Crystal & Symmetry & Case & Theory & Remark & Result \\
\hline
Rh4InAl3 & P4/mmm & -3% biaxial strain in the (001) plane & AM05 & - & electronic density of states near the Fermi level (within about 0.2 eV) 0.280 states/eV per atom \\
Zn2GaMg & Pmma, No. 51 & uniaxial ε_[001] = +2%, ε⊥ = 0 & HSE12s+SOC & - & electronic density of states near the Fermi level (within about 0.2 eV) 0.277 states/eV per atom \\
Mn3Ir4Ga & Pmmm, No. 47 & -0.8% equibiaxial strain in (001) & DFT (PBEsol) & doubtful & electronic density of states near the Fermi level (within about 0.2 eV) 0.591 states/eV per atom; spin polarization P close to the Fermi level 1.38 %; maximum site-projected spin moment 2.860 μ_B; strain energy 2.348 meV per atom; half-trace of the in-plane stress tensor (compression negative) -3.590 GPa \\
Sc5Bi4Se & I4/mmm & - & DFT (PBEsol) & - & electronic density of states near the Fermi level (within about 0.2 eV) 0.305 states/eV per atom \\